DFT results

Formula & System & Functional & Remark & Result \\
\hline
pristine Ru(0001) & reaction Hacac → C5H7O2* + H* (by C-H scission; Hacac = acetylacetone (enol)), surface cell area 1.01 nm² & r2SCAN+rVV10 & - & Bader charge on the reacting C atom in the transition state -0.11 e; Bader charge on the reacting H atom in the transition state -0.02 e \\
α-cristobalite SiO$_{2}$(101) at a hydroxyl coverage of 4.9 nm⁻² (one OH per silanol Si) & reaction O-SiHMe2* + H → O-SiHMe(CH2)* + H2 (hydrogen abstraction by a radical; following O-H* + SiH2Me2 → O-SiHMe2* + H2; the grafted Si is bonded to one O of the surface), cell area 1.63 nm² & r2SCAN+rVV10 & charges from the smooth valence density & net Bader charge of the reacting C at the TS -0.81 e \\
pristine Mo(110) & reaction MoCp2H2 → C10H11Mo* + H* (by C-H scission; MoCp2H2 = bis(cyclopentadienyl)dihydridomolybdenum) at a full inhibitor layer of acetylacetone (enol) (bound by Hacac → C5H7O2* + ½ H2; 3.3 per nm²), surface cell area 1.54 nm² & r2SCAN+rVV10 & - & Bader charge on the reacting C atom in the transition state -0.28 e; Bader charge on the reacting H atom in the transition state -0.07 e \\
pristine Cu(111) & reaction Ru(EtCp)2 → C14H17Ru* + H* (by C-H scission; Ru(EtCp)2 = bis(ethylcyclopentadienyl)ruthenium) at a full inhibitor layer of ethanol (bound by EtOH → C2H5O* + ½ H2; 4.7 per nm²), surface cell area 1.48 nm² & r2SCAN+rVV10 & an unconfirmed saddle; the inhibitors move aside, over an unknown barrier & Bader charge on the reacting C atom in the transition state -0.17 e; Bader charge on the reacting H atom in the transition state -0.13 e \\